First-principles data

## Al<sub>7</sub>BN<sub>8</sub> [Cm, #8], As<sub>i</sub>
r²SCAN with HSE06 band edges results
no. of unpaired e⁻ (charge -2): 1